Calculated properties

formula; case; method; remark; result
Ru(0001)-p(2×2)-O (θ = 1/4, hcp sites); "surface Ru atom (bonded to 9 Ru, and to O of the adsorbate; 1.1 Å below the adsorbate-free surface's top heavy atom; one of 2 alike) beside intact adsorbed Hf(OtBu)4, coverage 0.57 per nm²"; r2SCAN on r2SCAN+rVV10 geometries; a bond of the surface opens; "ground-state Bader charge of Ru 0.16 e; q_Bader(Ru) with the core hole (hole charge included) -0.13 e; CLS_max − CLS_min for Ru 3d5/2 over like atoms (initial state) 0.09 eV"
amorphous GeSe with one added Ru atom; charge +4, mean over cells' lowest sites; r²SCAN; "a learned potential made the glass; charge or spin leaves the guest in some cells"; "net atomic charge of Ru from Bader analysis 0.03 e; total magnetic moment 0.0 μB"
amorphous Al2O3 film between (0001)-oriented ruthenium electrodes; "Ru atom (bonded to 9 Ru at 2.56 to 2.73 Å and 1 Al at 2.60 Å; in the electrode's outer plane) in a stack"; r²SCAN; "one small model of the interface; the stack has a lower, rebuilt form"; ground-state Bader charge of Ru -0.58 e